Calculated properties

A Zn atom (bonded to 4 O; 3.02 Å from the defect) at interstitial H (charge -1; as H on metal; nearest metals In at 1.9 Å, In at 2.1 Å, Ga at 2.2 Å, Zn at 3.0 Å and Zn at 3.1 Å) in amorphous multicomponent oxide with In, Ga and Zn cations in a mole ratio of 5:1:3 was studied in r²SCAN (remark: such values missed their lab check; a learned potential made the glass; usually not the lowest form at this charge), where its zinc-67 quadrupolar coupling C_Q equals -22.0 MHz and its ηQ equals 0.56. monoclinic IrTe2 (C2) (crystal structure from r2SCAN, cell edges b, a, c in order of increasing length) was studied in PBEsol + Boltzmann transport with a constant relaxation time (remark: the same calculation in r2SCAN missed its lab check on Hall coefficients for a constant mean free path; without dispersion, so weakly bound layers or chains may lie too far apart; the mean Hall coefficient's sign depends on the scattering that is assumed; so anisotropic that a polycrystal's value can lie far from the mean), where its 295 K ordinary Hall coeff. (low field, avg. over directions, − for electrons, + for holes) equals -6.62 ×10⁻¹⁰ m³/C. [CoF(H2O)5]+ (solvent: water) (octahedrally coordinated, quartet spin state) was studied in ωB97M-V/SMD//B3LYP-D4 with no outer waters, where its highest occupied molecular orbital (HOMO) energy equals -9.851 eV, its LUMO level (possibly a diffuse orbital) equals 0.475 eV, its ΔG_solv (implicit solvent) equals -364.3 kJ mol⁻¹ and its dipole moment (origin at the center of mass) equals 8.16 D. Within r²SCAN, an O atom (bonded to 1 In, 1 Ga and 2 Zn; to 1 In, 1 Ga and 1 Zn without the defect; 3.95 Å from the defect) at an O vacancy holding one H (charge +1; as H on metal; the missing O was bonded to 1 In, 1 Ga and 2 Zn; nearest metals Ga at 1.9 Å, Zn at 2.0 Å, In at 2.1 Å, Zn at 2.6 Å and Ga at 3.5 Å) in a-InGaZnO4 (cooling rate 270 K/ps) (remark: such values missed their lab check; a learned potential made the glass) is found to have a ¹⁷O NMR quadrupolar coupling parameter C_Q of 1.42 MHz and a ηQ of 0.84. monoclinic AsPd5 (C2/m) (structure optimized with r2SCAN, axes chosen so that c > b > a) was studied in LAK, where its average Fermi velocity equals 4.25 ×10⁵ m/s. Within ωB97M-V//ωB97X-D3(BJ), the gas-phase dissociation BCl2(PH3)⁺ → BCl(PH3) + Cl⁺ (remark: not checked against measurements; a ground state's spin is unsure; a ligand is only loosely held, with no true bond) is found to have a dissociation energy (T = 0 K) of 11.10 eV. substitutional Hf at a site 4.6 Å below the W(100) surface was studied in BEEF-vdW on rescaled rev-vdW-DF2 geometries (remark: the same calculation in rev-vdW-DF2 missed its lab check on pure metals), where its substitution energy E_sub (Hf on the W site, elemental solid reference states) equals 0.20 eV. the gas-phase reaction YCp2(nPr) → YCp2 + nPr was studied in ωB97M-V//PBE0-D3(BJ) (remark: not checked against measurements), where its BDE_298 equals 291.1 kJ mol⁻¹, its ΔrG (298 K, 1 bar) equals 232 kJ mol⁻¹, its ΔrG (500 K, 1 bar) equals 190 kJ mol⁻¹ and its ΔrG (700 K, 1 bar) equals 149 kJ mol⁻¹. The Fe(C) defect in diamond (C) (total magnetic moment 1 μB for q = +1 and 0 μB for q = 0) was studied in DD-r²SCAN (remark: such barriers missed their lab check, and real ones can be far lower), where its classical thermal barrier for hole capture from the 1D configuration-coordinate model, starting charge state 0 equals 0.92 eV and its Marcus-theory energy barrier to hole capture, initial charge 0 equals 0.72 eV. adsorbed Rh cluster of size n = 6 on Ti(0001) (most favorable adsorption geometry found, cluster unreacted with the surface) was studied in PBEsol (remark: the same calculation in r2SCAN+rVV10 missed its lab check; includes a change of the slab's own moment; a larger cell may hold a lower, longer shape; the program warned about an electronic state; the slab's magnetism may be an artefact), where its Eb = [n E_adatom/slab − E_cluster/slab − (n − 1) E_slab]/n equals -0.05 eV and its E_detach (one atom to an isolated adatom) equals -0.02 eV. Within r²SCAN, orthorhombic In2Ir (Fddd) (structure optimized with r2SCAN, axes chosen so that c > b > a) is found to have a G/A (ballistic) across (111) of 0.558 ×10¹⁵ S/m². the reaction COOH* → CO* + OH* on Al-terminated Al3Ta(110) was studied in rev-vdW-DF2 (remark: this method missed its lab check), where its barrier height from the adsorbed reactant to the transition state equals 0.60 eV. the electron-induced ion-pair dissociation of gaseous ZnCl2(NH3) into NH3⁺ and ZnCl2⁻ was studied in PBE0-D3(BJ)//ωB97X-D3(BJ) (remark: not checked against measurements), where its thermodynamic energy threshold E_thr at 0 K equals 9.74 eV. Within r²SCAN, Nb at the (10-11)[1-210] symmetric tilt grain boundary in hcp Ru (one solute atom per 0.66 nm²) (remark: not checked against measurements) is found to have a surface segregation energy from a substitutional site in bulk Ru, solute at its most stable site on either fracture surface (negative if bound) of -0.45 eV. A surface Hf atom (bonded to 6 O, and to O of the adsorbate; 1.1 Å below the adsorbate-free surface's top heavy atom) beside reacted acetylacetone (enol) (split into C5H7O2 (on Hf) and H (on O)) on pristine (001) facet of m-HfO2 (coverage 0.95 × 10¹⁴ cm⁻²) was studied in r²SCAN ΔSCF on r²SCAN+rVV10 geometries (remark: its lab check passed, but had no case like this; the surface is metastable, as it has a lower form; other products may be lower; less sure for a transition metal in a compound), where its Hf 4f7/2 relative binding energy (substrate line set to zero) equals -0.05 eV, its Hf 4f7/2 CLS in the initial-state approximation, relative to the substrate peak equals -0.14 eV and its final-state contribution to the Hf 4f7/2 core-level shift relative to the substrate peak equals 0.09 eV. Within r²SCAN molecular dynamics, the recoil ejection of SiF2 from the surface of clean Si(100)-p(2×2) buckled-dimer surface after addition of 5.1 HF per nm² (5.607 eV of recoil energy imparted along the outward normal to the entire SiF2 moiety, attached via 2 Si–Si bonds with its Si lying 1.37 Å beneath the topmost atom, 1.18 nm² simulation cell, 0 K, single run) is found to have an outward z-displacement of SiF2 at time 13.3 fs of 0.52 angstrom, an outward z-displacement of SiF2 at time 28.3 fs of 1.03 angstrom, an outward z-displacement of SiF2 at time 47.8 fs of 1.53 angstrom, an outward z-displacement of SiF2 at time 83.8 fs of 2.00 angstrom, an outward z-displacement of SiF2 at time 155.8 fs of 2.51 angstrom and an outward z-displacement of SiF2 at time 220.3 fs of 3.01 angstrom. Within r²SCAN, the asymmetric 46.8° grain boundary (1 -12 8)/(14 -3 2) (Σ19) in fluorite CoSi2 (remark: a lower structure may exist; may depend on the cell's size) is found to have a Vxs/A of 0.19 angstrom, a shortest Si-Si contact of 2.28 angstrom, a min. Si-Co interatomic distance, d_min of 2.17 angstrom and a shortest Co-Co contact of 2.56 angstrom. O at the coincidence-site interface formed by Ru(0001) and 3C-SiC(111) with Si termination (1 solute per 0.76 nm², 4:3 surface unit cell match, twist angle 30°, SiC strain 1.4% and 1.4%) was studied in r²SCAN (remark: not checked against measurements; an idealized interface, with no sites tried inside the SiC; includes a transfer of charge that parted faces wouldn't have), where its E_seg^FS, interstitial solute from bulk Ru to the SiC fracture surface (negative = bound) equals -4.92 eV. heavily indium-doped ZnO (P63mc, 2.78% of the zinc replaced, 1.2×10²¹ dopant atoms/cm³) (without spin-orbit coupling, periodic arrangement of neutral dopant atoms, undoped bulk r2SCAN cell dimensions) was studied in HSE06 on r²SCAN geometries (remark: this method missed its lab check), where its rigid-band blue shift of the absorption edge of the undoped host at the same electron density equals 1.320 eV, its optical effective mass of the undoped host in the rigid-band approximation at the same electron concentration equals 0.447 mₑ and its unscreened intraband plasma energy ħω_p of the dopant-free host with the Fermi level rigidly shifted to the same electron density equals 1.90 eV. Within r²SCAN+rVV10, a single Al adatom on α-cristobalite SiO2(101) with 4.9 F per nm² (unreacted with the surface) (remark: this method missed its lab check) is found to have an adatom adsorption energy vs. free atom, sign chosen so that positive means bound of 0.24 eV. Within transition-state theory on r²SCAN+rVV10, the reaction [C6H5N]H* + MoO2Br2 → [C6H5N]MoO2Br* + HBr at a full inhibitor layer of aniline (bound by aniline → C6H6N* + ½ H2; 2.6 per nm²) on clean Mo(110) surface (1.54 nm² slab cell, gas phase at 10 Pa) (remark: not checked against measurements; with estimated vibrations) is found to have an activation energy of the reaction from the adsorbed state, from the local Arrhenius slope at 400 °C of 1.90 eV, a log10(A / s⁻¹) for the reaction from the adsorbed state at 400 °C of 13.2, a log k (base 10, k in s⁻¹) for the surface reaction from the adsorbed state at 400 °C of -1.0, a log10 kr (reverse reaction, kr in s⁻¹) at 400 °C of 6.3 and a decadic logarithm of the reaction probability per incident molecule at 400 °C of -9.6. the electron-induced dipolar dissociation of gaseous TiF(OH)3 into F⁻ and Ti(OH)3⁺ was studied in B2GP-PLYP-D3(BJ)//ωB97X-D3(BJ) (remark: not checked against measurements), where its thermodynamic energy threshold E_thr at 0 K equals 9.73 eV. Within HSE06 on r²SCAN+rVV10 geometries, polar orthorhombic (Pca21) HfO2 with Y on 12.5% of the cation sites and Nb on 12.5% of the cation sites (stress-free, one quasi-random Hf24Y4Nb4O64 cell, lowest unconstrained path found for polarization reversal in 32 formula units) is found to have a calculated band gap (at the transition state) of 4.7 eV. Within PBEsol + Boltzmann transport with electron-phonon scattering, rock-salt TaC (Fm-3m) (remark: the same calculation in r2SCAN missed its lab check; the phonons aren't converged) is found to have a resistivity due to electron-phonon scattering at 295 K of 15.3 micro-ohm cm and an electron mean free path λ at 295 K, from the ρλ product and the phonon-limited resistivity of 4.54 nm. a single Si vacancy at the mixed Sc/Si-terminated ScSi(001) surface (CrB type) (ideal bulk termination) was studied in r²SCAN (remark: not checked against measurements; may include the magnetism of the slab's underside; uses lower magnetic states in which it wasn't relaxed), where its attempt frequency ν0 (Vineyard) across [100] equals 27 THz and its imaginary frequency of the transition state across [100] (absolute value) equals 3.4 THz. Within DD-PBE0, chlorine substituting for oxygen in amorphous indium gallium zinc oxide (In:Ga:Zn = 1:3:6) (O site, original bond lengths 1.83 Å (Ga) and 1.94, 1.94, 2.40 Å (Zn)) (remark: a learned potential made the glass; not checked against measurements; one site in one model) is found to have an O vacancy filling energy relative to ½Cl2 (q = 0 empty, q = +1 filled, EF at the CBM, negative if exothermic) of -0.73 eV and an O vacancy filling energy relative to ½Cl2 (q = +2 empty, q = +1 filled, EF at the CBM, negative if exothermic) of -2.14 eV. Within r²SCAN+rVV10, single Cd atom on suspended graphene with a hexavacancy (one C6 ring missing) whose 6 rim atoms are each saturated with one H (remark: this method missed its lab check) is found to have an adsorption energy at the most stable site, relative to the isolated atom (positive = bound) of 0.24 eV, an ETS − E_free atom for penetration through the sheet of 2.32 eV, a formation energy at the most stable site, referenced to bulk Cd of 1.09 eV, a transition-state energy for passing through the sheet, relative to bulk Cd of 3.64 eV, an energy at the most stable site relative to an adatom on the pristine sheet of -0.06 eV and a saddle-point energy for permeation through the sheet, relative to an adatom on the pristine sheet of 2.49 eV. TiO2 anatase (epitaxial (101) film at +2% misfit strain, C2/m symmetry, axes referred to the undistorted anatase cell) was studied in PBEsol on r²SCAN+rVV10 geometries (remark: not checked against measurements), where its site-averaged aa component of the Ti Born effective charge tensor equals 6.73 e, its mean titanium dynamical effective charge along the b axis equals 6.28 e, its ⟨Z*cc⟩ of Ti equals 5.72 e, its site-averaged aa component of the O Born effective charge tensor equals -3.36 e, its mean oxygen dynamical effective charge along the b axis equals -3.14 e and its ⟨Z*cc⟩ of O equals -2.86 e. a free pair of neutral neon and iron atoms (lowest electronic state found, unrestricted calculation) was studied in scalar-relativistic r²SCAN, where its mean-square total spin ⟨S²⟩ at a distance of 1.6 Å equals 6.03, its mean-square total spin ⟨S²⟩ at a distance of 1.8 Å equals 6.03, its mean-square total spin ⟨S²⟩ at a distance of 2 Å equals 6.02, its mean-square total spin ⟨S²⟩ at a distance of 2.2 Å equals 6.02, its mean-square total spin ⟨S²⟩ at a distance of 2.4 Å equals 6.02 and its mean-square total spin ⟨S²⟩ at a distance of 2.6 Å equals 6.02. tetragonal In (I4/mmm) was studied in r²SCAN + Boltzmann transport, where its electrical resistivity due to phonon scattering at 295 K, current along a equals 9.81 micro-ohm cm, its phonon-limited electrical resistivity along c at 295 K equals 10.5 micro-ohm cm and its orientationally averaged phonon-limited resistivity at 295 K equals 10.0 micro-ohm cm. Within optB88-vdW//rev-vdW-DF2, MoI2(ads) on Mo3Si(110) with Si termination (remark: the same calculation in rev-vdW-DF2 missed its lab check) is found to have a formation energy w.r.t. Mo(s) + HI(g) + H2(g) of -2.96 eV. Within LAK on r²SCAN geometries, an O atom (bonded to 1 In and 3 Zn; 3.50 Å from the defect) at an O vacancy holding two H (charge 0; as two H on metals; the missing O was bonded to 2 In and 2 Zn; nearest metals In at 2.2 Å, In at 2.2 Å, Zn at 2.6 Å, Zn at 3.1 Å and In at 3.7 Å) in amorphous multicomponent oxide with In, Ga and Zn cations in a mole ratio of 2:1:2 (remark: such values missed their lab check; a learned potential made the glass) is found to have a ¹⁷O NMR quadrupolar coupling parameter C_Q of 2.31 MHz.